{"compound": "ScRhAu₂", "space_group": "P4/mmm, no. 123", "system": "under uniaxial strain of +1.5% in the [110] direction", "method": "MS2", "near-Fermi-level density of states (DOS, window half-width ≈ 0.2 eV) [states/eV per atom]": 0.142, "ΔE vs. the undeformed cell [meV/atom]": 1.265, "uniaxial stress (tension positive) [GPa]": 1.806}
{"compound": "HfZrNi₄", "space_group": "F-43m, no. 216", "method": "PBEsol", "near-Fermi-level density of states (DOS, window half-width ≈ 0.2 eV) [states/eV per atom]": 0.852, "polycrystalline shear modulus in the Voigt-Reuss-Hill approximation [GPa]": 87.82, "E_VRH [GPa]": 228.5, "C11 [GPa]": 294.1, "C12 [GPa]": 140.2, "C44 [GPa]": 95.90}
{"compound": "SrCo₂In₂", "space_group": "I4/mmm, no. 139", "method": "r2SCAN", "near-Fermi-level density of states (DOS, window half-width ≈ 0.2 eV) [states/eV per atom]": 0.418}
{"compound": "TiPt₅P", "space_group": "P4/mmm, no. 123", "method": "OFR2", "near-Fermi-level density of states (DOS, window half-width ≈ 0.2 eV) [states/eV per atom]": 0.576}
{"compound": "BaLaPd₂P₂", "space_group": "P-3m1, no. 164", "system": "at 6 gigapascals", "method": "PBEsol", "near-Fermi-level density of states (DOS, window half-width ≈ 0.2 eV) [states/eV per atom]": 0.267}
{"compound": "WSi₃C₄", "space_group": "Amm2, no. 38", "system": "under biaxial strain of -4.5% in the (001) plane", "method": "MGGAC", "near-Fermi-level density of states (DOS, window half-width ≈ 0.2 eV) [states/eV per atom]": 0.167}
{"compound": "HfRh₂Ga", "space_group": "I4/mmm, no. 139", "method": "PBEsol+SOC", "near-Fermi-level density of states (DOS, window half-width ≈ 0.2 eV) [states/eV per atom]": 0.272, "Fermi-surface average of v_F [10⁵ m/s]": 6.798}
{"compound": "YTiN2", "space_group": "R-3m", "method": "r2SCAN", "near-Fermi-level density of states (DOS, window half-width ≈ 0.2 eV) [states/eV per atom]": 0.324, "Fermi-surface average of v_F [10⁵ m/s]": 5.816}
{"compound": "NiTe", "space_group": "R-3m", "method": "optB86b-vdW", "near-Fermi-level density of states (DOS, window half-width ≈ 0.2 eV) [states/eV per atom]": 0.684, "Fermi-surface average of v_F [10⁵ m/s]": 5.020}
{"compound": "BAl₃P₃Sb", "space_group": "Pmm2, no. 25", "method": "SG4", "near-Fermi-level density of states (DOS, window half-width ≈ 0.2 eV) [states/eV per atom]": 0.181, "polycrystalline shear modulus in the Voigt-Reuss-Hill approximation [GPa]": 32.62, "E_VRH [GPa]": 87.01, "ν_H": 0.334, "empirically predicted hardness H_V [GPa]": 4.926, "polycrystalline P-wave velocity [km/s]": 6.343}
{"compound": "ZrNi₂Si₂", "space_group": "I4/mmm, no. 139", "system": "constrained to the TaNi₂Si₂ lattice", "method": "mBEEF", "near-Fermi-level density of states (DOS, window half-width ≈ 0.2 eV) [states/eV per atom]": 0.668}
{"compound": "FeN₂", "space_group": "Pnnm, no. 58", "method": "r2SCAN", "remark": "doubtful: it relaxed to a cell whose proportions differ from the given one's by over 8%", "near-Fermi-level density of states (DOS, window half-width ≈ 0.2 eV) [states/eV per atom]": 0.279, "near-E_F spin polarization [%]": -41.51, "largest local magnetic moment (spin contribution) [μ_B]": 2.015}
{"compound": "SnPbSi2CGe3", "space_group": "Cm", "method": "HISS", "near-Fermi-level density of states (DOS, window half-width ≈ 0.2 eV) [states/eV per atom]": 0.021}
{"compound": "Mo₂NiRh", "space_group": "Pmm2, no. 25", "system": "constrained to the Mo₂IrRh lattice", "method": "PBEsol", "near-Fermi-level density of states (DOS, window half-width ≈ 0.2 eV) [states/eV per atom]": 0.824, "Fermi-surface average of v_F [10⁵ m/s]": 3.743, "direction-averaged ω_p [eV]": 5.248, "bulk resistivity × MFP, directional mean [10⁻¹⁶ Ω m²]": 8.280}
{"compound": "LiCaRuGa₃", "space_group": "R3m, no. 160", "system": "under biaxial strain of +0.75% in the (0001) plane", "method": "LDA", "near-Fermi-level density of states (DOS, window half-width ≈ 0.2 eV) [states/eV per atom]": 0.634}
{"compound": "PtMn", "space_group": "Pm-3m, no. 221", "method": "GW (G0W0 from PBE)", "remark": "not the ground state", "near-Fermi-level density of states (DOS, window half-width ≈ 0.2 eV) [states/eV per atom]": 0.416, "near-E_F spin polarization [%]": -17.94}